Calculations on the reaction MoO2Cl2 → MoOCl2* + O* at a full inhibitor layer of butanethiol (bound by BuSH → C4H9S* + ½ H2; 5.0 per nm²), less one molecule per cell, on Mo(110), with half a layer of O in threefold hollows (2×1) (1.82 nm² cell, gas at 10 Pa) with transition-state theory on optB88-vdW//r²SCAN+rVV10 (remark: not checked against measurements; from a constrained structure, not a true saddle; the inhibitors move aside, over an unknown barrier; the product can fall back, so it assumes a further step that takes 1 s; the reference layer relaxed to a lower form; the top may be a constrained point on the way into the layer; with estimated vibrations) yield a log10 of the net rate per site in s⁻¹ at 250 °C, ignoring competing reactions of -2.2, a log10 of the net rate per site in s⁻¹ at 400 °C, ignoring competing reactions of -4.5 and a log10 of the net rate per site in s⁻¹ at 550 °C, ignoring competing reactions of -6.2.

Calculations on tris(cyclopentadienyl)lanthanum adsorbed on a full inhibitor layer of butanethiol (bound by BuSH + OH* → C4H9S* + H2O; 3.3 per nm²) on amorphous HfO2 film surface with an areal OH density of 6.7/nm² (supercell area of 1.19 nm²) with transition-state theory on ωB97M-V//r²SCAN+rVV10 (remark: not checked against measurements; one patch of a glass that a learned potential made; with estimated vibrations) yield an E_a(molecular desorption, 250 °C) in the Arrhenius rate law of 1.48 eV, a log10 of the molecular desorption rate constant in s⁻¹ at 150 °C of 1.4, a log10 of the molecular desorption rate constant in s⁻¹ at 250 °C of 4.8 and a log10 of the molecular desorption rate constant in s⁻¹ at 350 °C of 7.1.

Calculations on the reaction AlH3(NMe3) → AlH3* + NMe3* (AlH3(NMe3) = trihydrido(trimethylamine)aluminium) at a full inhibitor layer of butanethiol (bound by BuSH → C4H9S* + ½ H2; 6.1 per nm²), less one molecule per cell, on clean Cu(111) surface (1.48 nm² surface unit cell, gas-phase pressure of 10 Pa) with transition-state theory on rev-vdW-DF2//r²SCAN+rVV10 (remark: not checked against measurements; a higher saddle may lie on the way; from a constrained structure, not a true saddle; the top may be a constrained point on the way into the layer; with estimated vibrations) yield a log10[k(250 °C)/s⁻¹] for the adsorbed precursor state reacting of 8.2.

With transition-state theory on ωB97M-V//r²SCAN+rVV10, we obtain for the reaction O-[C4H12NSi]* + Mo(NtBu)2(NMe2)2 → O-Mo(NtBu)2(NMe2)* + [C4H12NSi]NMe2 (Mo(NtBu)2(NMe2)2 = bis(tert-butylimido)bis(dimethylamido)molybdenum) at a full inhibitor layer of bis(dimethylamino)dimethylsilane (bound by SiMe2(NMe2)2 + H* → SiC4H12N* + C2H7N; 1.8 per nm²), less one molecule per cell, on amorphous Al2O3 film surface with an areal OH density of 7.2/nm² (1.11 nm² surface unit cell, gas-phase pressure of 10 Pa) (remark: not checked against measurements; an unconfirmed saddle; crowded by its periodic images; one patch of a glass that a learned potential made; other bonds change too; the slab has a lower form; with estimated vibrations) a log10 of the net rate per site in s⁻¹ at 150 °C, ignoring competing reactions of -8.4, a log10 of the net rate per site in s⁻¹ at 250 °C, ignoring competing reactions of -7.8 and a log10 of the net rate per site in s⁻¹ at 350 °C, ignoring competing reactions of -7.6.